## β-calcium tetraborate
TPSSh results
theoretical largest gap near E_F: 7.787 eV
theoretical gap between the highest occupied and lowest unoccupied levels: 7.787 eV

## SiCl2 (silicon(II) chloride) in #62, P dopant on a Si site, 1 in 8
HSE06+D3(BJ) results
remark: doubtful
theoretical largest gap near E_F: 1.747 eV
cell spin magnetic moment: 0.000 μB
maximum local spin moment: 0.000 μB